Simulation summary

* HfOSe [P4/nmm, tetragonal]: r2SCAN+rVV10 ΔHf -2.65 eV/atom
* BCN [Cc, monoclinic]: r²SCAN ΔHf -0.83 eV/atom
* Hf3Sn2O8 [P21/c]: r²SCAN ΔHf -3.03 eV/atom
* AgHf3Te [Cmcm, orthorhombic]: r2SCAN+rVV10 ΔHf -0.19 eV/atom
* AlAuPt2 [I4/mcm, tetragonal]: r²SCAN ΔHf -0.59 eV/atom
* TaAlN2 [P6_3/mmc, hexagonal]: r²SCAN ΔHf -1.38 eV/atom
* monoclinic BiLaOS2: r²SCAN ΔHf -1.95 eV/atom
* Li2WO4·H2O [Ama2, orthorhombic]: r²SCAN ΔHf -1.97 eV/atom
* Y2CaC [R-3m, rhombohedral]: r²SCAN ΔHf -0.22 eV/atom
* Ti13P2S27 [P1, triclinic]: HSE06+D3 ΔHf -1.32 eV/atom
* TiTa3S6 [P63/mcm]: rev-vdW-DF2 ΔHf -1.31 eV/atom
* Ga18GdB5N24 [P1, triclinic]: r²SCAN ΔHf -0.65 eV/atom
* V12O29 [P1, triclinic]: r²SCAN ΔHf -2.47 eV/atom
* ordered Rb0.5K0.5LiO [Pcca, orthorhombic]: r2SCAN+rVV10 ΔHf -1.58 eV/atom
* Hf12Si13 [P2/m]: r²SCAN ΔHf -0.78 eV/atom
* Cs2SiF6 [Fm-3m, cubic]: r²SCAN ΔHf -3.43 eV/atom; vs expt.: formation enthalpy -2801 kJ/mol (298 K)
* Pt5HfSc [P4/mmm, tetragonal]: r²SCAN ΔHf -0.97 eV/atom
* ordered Mg1.5Zn3.5TeO8 [C222_1, orthorhombic]: r²SCAN ΔHf -1.82 eV/atom
* IrScBa [P4/nmm, tetragonal]: r²SCAN ΔHf -0.61 eV/atom
* ordered Ge0.5Si0.5Se2 [I-4, tetragonal]: r²SCAN ΔHf -0.40 eV/atom
* Ac4Mg7Ge6 [C2/m]: r²SCAN ΔHf -0.61 eV/atom
* Tm2Ge2O7 [P41212]: r²SCAN ΔHf -2.90 eV/atom
* W3PbLi2O12 [C2/c, monoclinic]: r2SCAN+U ΔHf -2.05 eV/atom
* Pd2RbGe2 [I4/mmm, tetragonal]: r2SCAN+rVV10 ΔHf -0.34 eV/atom